Calculated properties

AgIn in #123, initially P4/mmm | optB88-vdW | density of states within about 0.2 eV of the Fermi level 0.352 states/eV per atom | mean Fermi velocity 12.71 10⁵ m/s